With DFT (r2SCAN), we obtain for RbSbF₆ (space group R3̄, rhombohedral) an unsigned quadrupole coupling constant (QCC) of Sb of 23.5 MHz, a Sb NQR frequency ν_NQR (highest line) of 7.05 MHz, a V_zz at the F nucleus of 15.3 ×10²¹ V/m² and an electric field gradient asymmetry η at the fluorine nucleus of 0.08.
With DFT (r2SCAN), we obtain for LaRh₃Sb (space group Imma, orthorhombic) an unsigned quadrupole coupling constant (QCC) of Sb of 221 MHz and a Sb NQR frequency ν_NQR (highest line) of 66.3 MHz.
Calculations on CoCrO₄ (space group Pnma, orthorhombic) with r2SCAN+U yield an unsigned quadrupole coupling constant (QCC) of Cr of 9.35 MHz and a Cr NQR frequency ν_NQR (highest line) of 4.69 MHz.
Calculations on LaMgB5O10 (space group P21/c) with DFT (r2SCAN) yield an unsigned quadrupole coupling constant (QCC) of Mg of 9.30 MHz and a Mg NQR frequency ν_NQR (highest line) of 2.71 MHz.
With r2SCAN+U, we obtain for BaCu(SeO3)2 (space group Pmn21) an unsigned quadrupole coupling constant (QCC) of Cu of 87.0 MHz and a Cu NQR frequency ν_NQR (highest line) of 43.5 MHz.
Calculations on CoPd₁₂Cu₆ (space group R3̄, rhombohedral) with DFT (r2SCAN) yield an unsigned quadrupole coupling constant (QCC) of Cu of 3.19 MHz and a Cu NQR frequency ν_NQR (highest line) of 1.84 MHz.
With DFT (r2SCAN), we obtain for Ti₂PdPtAl₂ (space group P6̄m2, hexagonal) an unsigned quadrupole coupling constant (QCC) of Pd of 140 MHz and a Pd NQR frequency ν_NQR (highest line) of 42.1 MHz.
Calculations on ZrVFe (space group Imma, orthorhombic) with DFT (r2SCAN) yield an unsigned quadrupole coupling constant (QCC) of V of 1.95 MHz, a V NQR frequency ν_NQR (highest line) of 0.419 MHz, a V_zz at the Fe nucleus of -1.22 ×10²¹ V/m² and an electric field gradient asymmetry η at the iron nucleus of 0.30.
Calculations on Ba₅Bi₂OS (space group P4/mmm, tetragonal) with r2SCAN+rVV10 yield an unsigned quadrupole coupling constant (QCC) of O of 3.43 MHz, an O NQR frequency ν_NQR (highest line) of 1.03 MHz, a V_zz at the S nucleus of -5.63 ×10²¹ V/m², an electric field gradient asymmetry η at the sulfur nucleus of 0.00, an unsigned quadrupole coupling constant (QCC) of S of 9.45 MHz and a S NQR frequency ν_NQR (highest line) of 4.72 MHz.
Calculations on HfCoRhCu (space group Pmmm, orthorhombic) with DFT (r2SCAN) yield an unsigned quadrupole coupling constant (QCC) of Co of 45.6 MHz, a Co NQR frequency ν_NQR (highest line) of 9.77 MHz, a V_zz at the Rh nucleus of -8.22 ×10²¹ V/m², an electric field gradient asymmetry η at the rhodium nucleus of 0.36, a V_zz at the Cu nucleus of 2.38 ×10²¹ V/m² and an electric field gradient asymmetry η at the copper nucleus of 0.66.
Calculations on Na₂Cu(NO₃)₄ (space group P2₁/c, monoclinic) with r2SCAN+U yield an unsigned quadrupole coupling constant (QCC) of Cu of 54.5 MHz and a Cu NQR frequency ν_NQR (highest line) of 27.3 MHz.
With DFT (r2SCAN), we obtain for Sc2RuZn2 (space group I4/mmm) an unsigned quadrupole coupling constant (QCC) of Ru of 104 MHz, a Ru NQR frequency ν_NQR (highest line) of 31.1 MHz, a V_zz at the Zn nucleus of -1.98 ×10²¹ V/m², an electric field gradient asymmetry η at the zinc nucleus of 0.00, an unsigned quadrupole coupling constant (QCC) of Zn of 5.84 MHz and a Zn NQR frequency ν_NQR (highest line) of 1.75 MHz.
With DFT (r2SCAN), we obtain for Ca₂Pt₄Zn₃Ge (space group P4̄m2, tetragonal) an unsigned quadrupole coupling constant (QCC) of Ge of 6.26 MHz and a Ge NQR frequency ν_NQR (highest line) of 1.04 MHz.
With DFT (r2SCAN), we obtain for Mg3Mo2O8(OH)2 (space group P21/c) an unsigned quadrupole coupling constant (QCC) of H of 0.289 MHz and a H NQR frequency ν_NQR (highest line) of 0.217 MHz.
Calculations on Mn₂PdAu₂ (space group C2/m, monoclinic) with DFT (r2SCAN) yield an unsigned quadrupole coupling constant (QCC) of Pd of 93.3 MHz and a Pd NQR frequency ν_NQR (highest line) of 25.3 MHz.
Calculations on BaSrSnBr₆ (space group P4₂nm, tetragonal) with r2SCAN+rVV10 yield an unsigned quadrupole coupling constant (QCC) of Sr of 12.8 MHz, a Sr NQR frequency ν_NQR (highest line) of 1.98 MHz, a V_zz at the Sn nucleus of -1.40 ×10²¹ V/m² and an electric field gradient asymmetry η at the tin nucleus of 0.51.